Calculations on an O atom (bonded to 2 In and 2 Zn; 3.25 Å from the defect) at interstitial H (charge -1; as H on metal; nearest metals Ga at 1.6 Å, Zn at 1.7 Å, In at 2.9 Å, Zn at 3.0 Å and Zn at 3.5 Å) in amorphous InGaZnO4 with DFT (r2SCAN) (remark: such values missed their lab check; a learned potential made the glass; usually not the lowest form at this charge; includes a lasting rearrangement of the glass; the sign means little, as η is near 1) yield a quadrupole coupling C_Q of ¹⁷O of 1.73 MHz and a field-gradient asymmetry η of 0.92.